Computed values

With GGA-PBEsol, we obtain for InAl2NP2 (space group I-4m2) a CBM effective mass of 0.08 m₀.

With r²SCAN, we obtain for V7Sn (space group I4/mmm) a cell volume per atom of 14.2 Å³/atom.